Calculated properties

PBEsol on r²SCAN geometries predicts that vacancy-mediated migration of Y in Cu (Fm3̄m, #225) (occupying the Cu lattice site, associated with a missing Cu atom) (remark: not checked against measurements) has a migration energy for three-dimensional diffusion of 0.88 eV and an E_b(solute–vacancy), with E_b > 0 for attraction of 0.73 eV. RPBE gives transport of a substitutional W atom with an accompanying vacancy on the Al sublattice along the Σ3 (112)[11̄0] symmetric tilt grain boundary of CsCl-prototype IrAl (remark: not checked against measurements; may depend on the cell's width; a path might leave an antisite behind; not relaxed in its magnetic state) a migration activation energy E_a,m parallel to [111̄] of 3.82 eV.